Simulation summary

| crystal | symmetry | system | theory | remark | distance from the Mo atom to its nearest neighbour, Te (charge -1) [Å] |
|---|---|---|---|---|---|
| cubic Mg3CdTe4 | No. 215 | interstitial Mo atom, ordered alloy | DD-RSH-CAM | the guest may have taken a host atom's site | 2.86 |